rev-vdW-DF2 run on fragmentation of surface-bound SiH3N(C(CH3)(NCH(CH3)2))(CH(CH3)2) into the adsorbates N,N'-diisopropylacetamidinate and SiH3 on the cobalt/silicon-terminated (100) face of CoSi, iPr-amd: N,N'-diisopropylacetamidinate (remark: this method missed its lab check; a lower, chelated state may have been missed; a lower path, on which other bonds change too, may exist; it probably has a faster way to split) finished: reaction barrier measured from the adsorbed reactant = 1.68 eV